According to HSE06-D3(BJ)//r²SCAN+rVV10 with a CCSD(T) cluster correction, the etch step (*Si)Ge(OH)3 + H(g) → *Si• + GeH(OH)3(g) (H• breaking the last Ge-Si back bond, from the Ge side) on H-terminated Si(111) (one H per surface Si atom) (cell area 1.15 nm²) (remark: not checked against measurements) has a ΔE_rxn with reactants and products at infinite separation of -0.63 eV, an energy change on forming the adsorbed products from the separated reactants of -0.96 eV and a desorption energy of the gas-phase product of 0.33 eV.
According to rev-vdW-DF2, the reaction Si3H8* → SiH3SiH2SiH2* + H* on Co/Si-terminated CoSi(100) precovered with 3.2 Me-amd per nm² (1.56 nm² cell, Me-amd: N,N'-dimethylacetamidinate) (remark: not checked against measurements; it may split as it lands; the layer rearranges into a lower form than its reference; the layer has a lower arrangement that the search missed) has a reaction energy with each species adsorbed separately of -0.34 eV.
At the RPBE//rev-vdW-DF2 level, the reaction C2H6* → C2H5* + H* on Al-terminated NiAl(100) (remark: not checked against measurements) shows a reaction energy with each species adsorbed separately of -0.33 eV.
At the r²SCAN+rVV10//rev-vdW-DF2 level, the formation of HCO* and OH* from HCOOH* on molybdenum (321) precovered with CO at an areal density of 9.0 × 10¹⁴ cm⁻² (supercell area of 1.11 nm²) (remark: not checked against measurements; the surface itself rearranges; the layer rearranges into a higher form than its reference, and a lower one may exist; the layer has a lower arrangement that the search missed; the search may have missed a lower arrangement of the layer) shows a reaction energy with each species adsorbed separately of -1.26 eV.
At the optB88-vdW//rev-vdW-DF2 level, the reaction HCOOH* → HCOO* + H* on Ru(10-15) precovered with 1.8 (Cp) per nm² (1.69 nm² cell) (remark: not checked against measurements) shows a reaction energy with each species adsorbed separately of -1.52 eV.
According to rev-vdW-DF2, MoO₂* → MoO* + O* on the Si-terminated Mo₅Si₃(110) surface (remark: this method puts whole depositions too far uphill) has a reaction energy with each species adsorbed separately of -0.22 eV.
At the r²SCAN+rVV10//rev-vdW-DF2 level, the reaction Al(acac)* → Al* + acac* on Al/Cu-terminated η2-CuAl(001) (axes b < c < a) (acac: acetylacetonate) (remark: this method puts whole depositions too far uphill) shows a reaction energy with each species adsorbed separately of 0.54 eV.
According to RPBE//r²SCAN+rVV10, the reaction O-H* + GeBr4 → O-GeBr3* + HBr (first ligand exchange) on monoclinic HfO₂(1̄11) hydroxylated to 2.3 terminal OH/nm² and 2.3 bridging OH/nm² (cell area 1.31 nm²) (remark: not checked against measurements) has an E_rxn at the preferred site among those considered (non-interacting reactants to non-interacting products) of 0.75 eV.
At the r²SCAN+rVV10//rev-vdW-DF2 level, Mo(NH₂)I₄* → Mo(NH)I₄* + H* on the Mo/N-terminated β-Mo₂N(001) surface (remark: this method puts whole depositions too far uphill; close to its periodic image, so may depend on the cell's size; a pose with a barely broken bond is lower) shows a reaction energy with each species adsorbed separately of 0.37 eV.
According to r²SCAN+rVV10, the reaction SiH2CH3* + H* → SiH2* + CH4(g) (elimination from an adsorbed fragment; the group's CH3 leaves with the other site's H) at neighbouring atoms of two dimers in one row (Ge-SiH2CH3 and Ge-H) on otherwise H-covered Ge(001)-2×1 (2.56 nm² cell) (remark: not checked against measurements; a state with two lone dangling bonds may have a lower, spin-polarized form; other bonds change too; the path's product lies well above the lowest) has a reaction energy to the adsorbed products, before desorption of 1.38 eV.
At the optB88-vdW//rev-vdW-DF2 level, the reaction SiH2Cl2* → SiHCl2* + H* on Si-terminated NiSi2(111) precovered with 15.6 Ni per nm² (1.15 nm² cell) (remark: not checked against measurements; an adsorbed state may be short-lived; it may split as it lands) shows a reaction energy with each species adsorbed separately of 0.23 eV.
At the r²SCAN+rVV10 level, the reaction B-N + HBr → B-Br + H-N of one molecule with one B-N bond in amorphous BN with sp² bonding (single reaction site picked for a low TS: breaking bond 1.45 Å, first shell of attacked B 3 N, first shell of leaving N 3 B, angles to the bond at leaving atom 112° and 115°) (remark: this method missed its lab check on reaction energies; the glass is a bond-switching model; the molecule splits at another bond first; the attacked bond doesn't fully break) shows a reaction energy relative to the gas-phase molecule and the pristine glass (negative = exothermic) of -0.96 eV.